DFT results

We ran r2SCAN+rVV10 on the Sr_K defect in potassium tetrachloropalladate(II) (space group P4/mmm, tetragonal) (on 1 of 8 sublattice sites) and found that its net spin moment of the cell is 1 μB and its largest spin moment on one atom is 0.165 μB. In the lab, bulk LiI (NaCl structure, Fm-3m) shows a band gap of 6.1 eV. When the (110) surface of LiI (space group Fm-3m) (8.5 Å film) is calculated with HSE06@PBE, the calculated band gap is 4.67 eV. When CaAgAs (space group P-62m, hexagonal) is calculated with DFT (PBEsol), the formation energy is -0.81 eV/atom. When a SrCdSi3(100) slab (space group I4mm, tetragonal) (4.6 Å thick film) is calculated with DFT (PBE), the surface energy is 0.49 J/m2.